First-principles data

Mg3Sb2 (10-11) [P-3m1]/InP (110) [F-43m]; r²SCAN+rVV10; work of interfacial separation 0.623 J m-2; shortest interatomic distance across the interface 2.50 angstrom; interface dipole -1.04 eV
NdSe (100) [Fm-3m]/Co2Al9 (001) [P21/c]; r²SCAN+rVV10; work of interfacial separation 1.72 J m-2; shortest interatomic distance across the interface 2.57 angstrom; contact potential -2.01 eV
As2Se3 (010) [P21/c]/Ba2CaWO6 (112) [I4/m]; r²SCAN+rVV10; work of interfacial separation 0.578 J m-2; shortest interatomic distance across the interface 1.79 angstrom; interface dipole 0.804 eV
HfTe5 (010) [Cmcm]/IrGe (101) [Pnma]; r²SCAN+rVV10; work of interfacial separation 0.924 J m-2; shortest interatomic distance across the interface 2.57 angstrom; contact potential -0.159 eV
Nb (100) [Im-3m]/CaPtF6 (11-20) [R-3]; r²SCAN+rVV10 (remark: this method failed a lab check: work of separation); work of interfacial separation 5.44 J m-2
Hf (0001) [P63/mmc]/KLaS2 (0001) [R-3m]; r²SCAN+rVV10 (remark: this method failed a lab check: work of separation); work of interfacial separation 0.237 J m-2
Pmn21 Ag3AsS4(110) on P63mc GaN(10-10); r²SCAN+rVV10; work of interfacial separation 0.925 J m-2; shortest interatomic distance across the interface 2.15 angstrom; interface dipole 0.107 eV
BaTiO3 (11-20) [R3m]/InSb (110) [F-43m]; r²SCAN+rVV10; work of interfacial separation 0.604 J m-2; shortest interatomic distance across the interface 2.13 angstrom; interface dipole -0.651 eV
Pd3Sn (111) [Pm-3m]/MoTe2 (0001) [P63/mmc]; r²SCAN+rVV10 (remark: this method failed a lab check: work of separation); work of interfacial separation 0.896 J m-2
P63/mmc Ti3SiC2(0001) on P63/mcm Ti5Si3(10-10); r²SCAN+rVV10; work of interfacial separation 4.26 J m-2; shortest interatomic distance across the interface 2.45 angstrom; contact potential 1.48 eV
BeO (10-10) [P63mc]/InSe (0001) [P63/mmc]; r²SCAN+rVV10; work of interfacial separation 0.285 J m-2; shortest interatomic distance across the interface 3.09 angstrom; interface dipole -0.0246 eV
ScAs (100) [Fm-3m]/PdCoO2 (01-12) [R-3m]; r²SCAN+rVV10; work of interfacial separation 1.30 J m-2; shortest interatomic distance across the interface 2.15 angstrom; contact potential -0.669 eV